Gd15Bi16InO48 (gadolinium bismuth indium oxide) (space group R3) by DFT (r2SCAN) -> formation energy from the elements -2.39 eV per atom